DFT results

Calculations on PdAu2In3 (Cmmm) (-3% biaxial strain in the (100) plane) with GGA-PBEsol yield a volume per atom of 20 A^3/atom.
With GGA-PBEsol, we obtain for Sc2InN3 (P-3m1) (+1% biaxial strain in the (10-10) plane) a volume per atom of 12 A^3/atom.
Calculations on ordered Ga0.875Al0.125N (Cm) with GFN1-xTB (tight binding) yield a volume per atom of 13 A^3/atom.
With MACE-MPA-0 (machine-learned potential), we obtain for Hf5C5O2 (C2/m) a volume per atom of 12 A^3/atom.